Q: What does LAK on r2SCAN geometries give for an O atom (bonded to 2 In and 1 Ga; 2.96 Å from the defect) at an O vacancy with one H 4.2 Å away (charge -1; as H on metal; the missing O was bonded to 2 In, 1 Ga and 1 Zn; the metals nearest to the vacant site are In at 1.6 Å, In at 2.0 Å, Zn at 2.2 Å, Ga at 3.3 Å and Ga at 3.4 Å) in a-InGaZnO4 (remark: such values missed their lab check; a learned potential made the glass; metals trap two of the electrons, and in HSE06 such forms are almost never as stable as charge +1)?
A: The quadrupole coupling C_Q of ¹⁷O is 5.66 MHz.

Q: What does r2SCAN with semicore states give for an O atom (bonded to 2 In, 1 Ga and 1 Zn at 2.01 to 2.11 Å) in amorphous In-Ga-Zn oxide (In:Ga:Zn = 3:2:1) (defect-free, quenched sample 7) (remark: such values missed their lab check; a learned potential made the glass)?
A: The quadrupole coupling C_Q of ¹⁷O is 2.45 MHz.

Q: What does LAK on r2SCAN geometries give for an O atom (bonded to 2 Ga and 1 Zn at 1.83 to 2.03 Å) (the higher in coupling of 2 such) in non-crystalline Ga-Zn oxide of metal composition Ga:Zn = 1:2 (defect-free, melt-quenched sample 6) (remark: such values missed their lab check; a learned potential made the glass)?
A: The quadrupole coupling C_Q of ¹⁷O is 5.53 MHz.

Q: What does LAK on r2SCAN geometries give for an O atom (bonded to 4 In; 2.61 Å from the defect) at an O vacancy holding two H (charge 0; as two H on metals; the missing O was bonded to 3 In and 1 Zn; nearest metals In at 2.2 Å, Zn at 2.2 Å, In at 2.3 Å, In at 2.5 Å and Ga at 3.2 Å) in a-In–Ga–Zn–O with cation ratio In:Ga:Zn = 4:1:1 (remark: such values missed their lab check; a learned potential made the glass)?
A: The quadrupole coupling C_Q of ¹⁷O is 1.72 MHz.

Q: What does LAK on r2SCAN geometries give for an O atom (bonded to 2 In and 2 Zn at 2.02 to 2.19 Å) in non-crystalline In-Zn oxide of metal composition In:Zn = 2:1 (defect-free, melt-quenched sample 6) (remark: such values missed their lab check; a learned potential made the glass)?
A: The quadrupole coupling C_Q of ¹⁷O is -1.46 MHz.

Task: estimate the LAK on r2SCAN geometries result for an O atom (bonded to 4 In; 3.14 Å from the defect) at interstitial H (charge +1; as a hydroxyl; nearest metals Zn at 2.4 Å, In at 2.6 Å, Zn at 2.7 Å, In at 2.7 Å and In at 2.8 Å) in amorphous In-Zn oxide (In:Zn = 5:1) (remark: such values missed their lab check; a learned potential made the glass).
Answer: quadrupole coupling C_Q of ¹⁷O 3.18 MHz

Task: estimate the LAK on r2SCAN geometries result for an O atom (bonded to 2 Ga and 1 Zn; 2.61 Å from the defect) at an O vacancy holding one H (charge +1; as H on metal; the missing O was bonded to 1 Ga and 3 Zn; nearest metals Zn at 2.0 Å, Zn at 2.0 Å, Ga at 2.1 Å, Zn at 2.1 Å and Ga at 3.2 Å) in non-crystalline Ga-Zn oxide of metal composition Ga:Zn = 1:1 (remark: such values missed their lab check; a learned potential made the glass).
Answer: quadrupole coupling C_Q of ¹⁷O 5.32 MHz

Q: What does LAK on r2SCAN geometries give for an O atom (neighbours Ga at 1.87 Å (which has 4 O), Ga at 1.89 Å (4 O), Ga at 2.04 Å (5 O); 3.32 Å from the defect) at an O vacancy with one H 2.5 Å away (charge -1; as H on metal; the missing O was bonded to 2 Ga and 2 Zn; the metals nearest to the vacant site are Zn at 1.6 Å, Ga at 2.1 Å, Ga at 2.2 Å, Zn at 2.4 Å and Ga at 3.6 Å) in amorphous Ga-Zn oxide (Ga:Zn = 2:1) (remark: such values missed their lab check; a learned potential made the glass; metals trap two of the electrons)?
A: The quadrupole coupling C_Q of ¹⁷O is 5.30 MHz and the field-gradient asymmetry η is 0.14.

Q: What does LAK on r2SCAN geometries give for an O atom (bonded to 3 In and 1 Zn at 1.97 to 2.34 Å) in amorphous In-Ga-Zn oxide (In:Ga:Zn = 10:1:1) (defect-free, quenched sample 6) (remark: such values missed their lab check; a learned potential made the glass; the sign means little, as η is near 1)?
A: The quadrupole coupling C_Q of ¹⁷O is 1.66 MHz.

Q: What does r2SCAN give for an O atom (bonded to 1 Ga and 2 Zn; 3.19 Å from the defect) at an O vacancy with one H 2.9 Å away (charge -1; as H on metal; the missing O was bonded to 1 Ga and 3 Zn; the metals nearest to the vacant site are Zn at 1.7 Å, Ga at 1.7 Å, Zn at 1.7 Å, Zn at 2.6 Å and Zn at 2.9 Å) in a-In–Ga–Zn–O with cation ratio In:Ga:Zn = 1:3:6 (remark: such values missed their lab check; a learned potential made the glass; metals trap two of the electrons, and in HSE06 such forms are almost never as stable as charge +1)?
A: The quadrupole coupling C_Q of ¹⁷O is 4.38 MHz and the field-gradient asymmetry η is 0.32.

Q: What does LAK on r2SCAN geometries give for an O atom (bonded to 3 In and 1 Ga; 2.53 Å from the defect) at an O vacancy holding one H (charge -1; as H on metal; the missing O was bonded to 2 In and 1 Ga; nearest metals Ga at 1.9 Å, In at 2.1 Å, In at 2.3 Å, In at 3.2 Å and Ga at 3.3 Å) in amorphous In-Ga oxide (In:Ga = 2:1) (remark: such values missed their lab check; a learned potential made the glass; metals trap two of the electrons, and in HSE06 such forms are almost never as stable as charge +1)?
A: The quadrupole coupling C_Q of ¹⁷O is 2.26 MHz.

Task: estimate the r2SCAN with semicore states result for an O atom (bonded to 1 In and 4 Zn at 1.97 to 2.43 Å) in amorphous In-Zn oxide (In:Zn = 1:2) (defect-free, quenched sample 7) (remark: such values missed their lab check; a learned potential made the glass).
Answer: quadrupole coupling C_Q of ¹⁷O 2.55 MHz